DFT results

| Crystal | Space group | System | Method | Remark | Isotropic ⁶⁹Ga hyperfine coupling a [MHz] | Axial ⁶⁹Ga hyperfine coupling b (A∥ = a + 2b) [MHz] |
|---|---|---|---|---|---|---|
| wurtzite GaN | No. 186 | Ga vacancy adjacent to a S atom occupying a N lattice site (VGa–SN), charge +1, spin 3/2, about C3v symmetry, nucleus: Ga with 3 N at 1.92 to 1.93 Å and 1 S at 2.29 Å, 3.32 Å from the atom with the most spin, mean of 3 alike | hybrid DFT (HSE06) | the ground state is unsure; the isotropic part lacks core polarization | 0.11 | 0.96 |
| β-Ga2O3 | C2/m | Be on Ga's site next to Mg on Ga's site, charge -1, spin 1/2, on the Ga site with 4 O at a mean 1.84 Å and the Ga site with 6 O at a mean 2.00 Å, about C1 symmetry, nucleus: Ga with 4 O at 1.83 to 1.86 Å, 3.36 Å from the atom with the most spin | r2SCAN on HSE06 geometries | the isotropic part lacks core polarization; in a test radical the isotropic part was over 25% off the all-electron value | -14.9 | 0.56 |